DFT results

Calculations on Sn$_{9}$Au$_{7}$Sr$_{4}$ (P$\bar{4}$m2, #115) with r²SCAN yield a calculated band gap of 0.00 eV.
With r²SCAN, we obtain for CdCuNaF$_{6}$ (P$\bar{3}$1c, #163) an effective density of states in the valence band at 300 K of 1.4e+21 cm⁻³, a splitting between the top valence band and the next same-spin band of 0.00 eV and an energy separation between the spin-up and spin-down valence-band maxima of 0.22 eV.